DFT results

| Compound | Space group | Case | Theory | Remark | Result |
|---|---|---|---|---|---|
| TiSnS₃Se | No. 156 | - | PBE+rVV10L | doubtful: it includes the strain energy of another functional's geometry | energy of formation -0.84 eV/atom |
| WS₂ | No. 194 | -2.4% biaxial strain in the (0001) plane | GFN1-xTB (tight binding) | - | energy relative to the unstrained cell 15.45 meV/atom; mean in-plane stress, positive in tension -6.302 GPa |
| Ti₂SiO | No. 65 | - | MACE-MPA-0 (machine-learned potential) | doubtful: it relaxed to a cell whose proportions differ from the given one's by over 8% | volume 13.4 Å³/atom |
| ordered Ge₀.₂Si₀.₈C | No. 8 | - | DFT (PBE) | doubtful | mean electron mass 0.30 m_e |
| FeTaO4 | C2/m | - | PET-OMat-S (machine-learned potential) | - | volume 13.2 Å³/atom |
| BiSb | F-43m | - | AM05 | - | volume 44.8 Å³/atom |
| PbPdS₂ | No. 74 | at 2 GPa | PW91 | - | volume 21.8 Å³/atom |
| ordered Mg₀.₆Zn₀.₄O | No. 166 | +3% uniaxial strain along [0001] | rigid-ion Morse (force field) | - | volume 9.5 Å³/atom |